r²SCAN run on orthorhombic Ta₄SiC₂ in Cmcm, dilute Ge solute finished: ΔH_sol(Ge) = 0.34 eV, Ge dissolution enthalpy under solute-saturated conditions = 0.34 eV, change in supercell volume due to one Ge atom = 1.9 Å3
r²SCAN run on monoclinic GaCo₄Fe in C2/m, dilute Ge solute finished: ΔH_sol(Ge) = -0.15 eV, Ge dissolution enthalpy under solute-saturated conditions = 0.28 eV, change in supercell volume due to one Ge atom = 0.1 Å3
r²SCAN run on B20 NiSi in P2₁3, dilute Ge solute finished: ΔH_sol(Ge) = 0.57 eV, Ge dissolution enthalpy under solute-saturated conditions = 0.57 eV, change in supercell volume due to one Ge atom = 3.2 Å3
r²SCAN run on tetragonal Co₄Fe₅ in I4/mmm, dilute Ge solute finished: ΔH_sol(Ge) = 0.15 eV, Ge dissolution enthalpy under solute-saturated conditions = 0.20 eV, change in supercell volume due to one Ge atom = 1.9 Å3
r²SCAN run on rhombohedral Hf₄N₃ in R3m, dilute Ge solute finished: ΔH_sol(Ge) = 1.16 eV, Ge dissolution enthalpy under solute-saturated conditions = 2.66 eV, change in supercell volume due to one Ge atom = 2.5 Å3
r²SCAN run on MAX-phase SnHf₂N, dilute Ge solute finished: ΔH_sol(Ge) = -0.16 eV, Ge dissolution enthalpy under solute-saturated conditions = 1.13 eV, change in supercell volume due to one Ge atom = -6.4 Å3
r²SCAN run on CsCl-type RuSi in Pm-3m, dilute Ge solute finished: ΔH_sol(Ge) = -0.29 eV, Ge dissolution enthalpy under solute-saturated conditions = 0.25 eV, change in supercell volume due to one Ge atom = 2.6 Å3
r²SCAN run on monoclinic Co₆Fe in C2/m, dilute Ge solute finished: ΔH_sol(Ge) = 0.03 eV, Ge dissolution enthalpy under solute-saturated conditions = 0.41 eV, change in supercell volume due to one Ge atom = 1.5 Å3
r²SCAN run on trigonal Fe₂Si₃ in P3̄m1, dilute Ge solute finished: ΔH_sol(Ge) = 0.64 eV, Ge dissolution enthalpy under solute-saturated conditions = 0.64 eV, change in supercell volume due to one Ge atom = 2.6 Å3
r²SCAN run on D03 WTa₃, dilute Ge solute finished: ΔH_sol(Ge) = -0.42 eV, Ge dissolution enthalpy under solute-saturated conditions = 0.86 eV, change in supercell volume due to one Ge atom = -2.8 Å3
r²SCAN run on orthorhombic Ti₂ScN₃ in Immm, dilute Ge solute finished: ΔH_sol(Ge) = 2.95 eV, Ge dissolution enthalpy under solute-saturated conditions = 2.95 eV, change in supercell volume due to one Ge atom = 1.8 Å3
r²SCAN run on cubic NiCo₃Si₈ in Pm3̄m, dilute Ge solute finished: ΔH_sol(Ge) = 0.46 eV, Ge dissolution enthalpy under solute-saturated conditions = 0.46 eV, change in supercell volume due to one Ge atom = 2.8 Å3
r²SCAN run on Ga2Ti5N3 in R-3m, dilute Ge solute finished: ΔH_sol(Ge) = -0.77 eV, Ge dissolution enthalpy under solute-saturated conditions = 0.08 eV, change in supercell volume due to one Ge atom = -1.6 Å3
r²SCAN run on orthorhombic Ta₂TiC₃ in Immm, dilute Ge solute finished: ΔH_sol(Ge) = 3.40 eV, Ge dissolution enthalpy under solute-saturated conditions = 3.49 eV, change in supercell volume due to one Ge atom = 12.4 Å3
r²SCAN run on monoclinic Co₅Fe₂ in C2/m, dilute Ge solute finished: ΔH_sol(Ge) = -0.10 eV, Ge dissolution enthalpy under solute-saturated conditions = 0.28 eV, change in supercell volume due to one Ge atom = 1.4 Å3
r²SCAN run on rhombohedral ordered Hf₀.₅Ti₀.₅C in R3̄m, dilute Ge solute finished: ΔH_sol(Ge) = 2.25 eV, Ge dissolution enthalpy under solute-saturated conditions = 3.04 eV, change in supercell volume due to one Ge atom = 12.7 Å3
r²SCAN run on orthorhombic FeNbSi₂ in Pbam, dilute Ge solute finished: ΔH_sol(Ge) = 0.33 eV, Ge dissolution enthalpy under solute-saturated conditions = 0.33 eV, change in supercell volume due to one Ge atom = 3.0 Å3
r²SCAN run on rhombohedral NbTiC₂ in R3̄m, dilute Ge solute finished: ΔH_sol(Ge) = 3.40 eV, Ge dissolution enthalpy under solute-saturated conditions = 3.40 eV, change in supercell volume due to one Ge atom = 12.2 Å3